Q: What does ωB97X-D3(BJ) give for the transition state of the gas-phase reaction Ru(C2H5)Cp(CO)2 + SiCl(OSiH3)3 → RuCpCl(CO)2 + Si(OSiH3)3(CH2CH3) (singlet path, step 2 of 2; second reactant: a molecular model of a chloride; surface modeled: silica)?
A: The r_Si–C (bond formed during the reaction) is 1.88 Å and the Si–C Mayer BO (bond made in the reaction) is 1.02.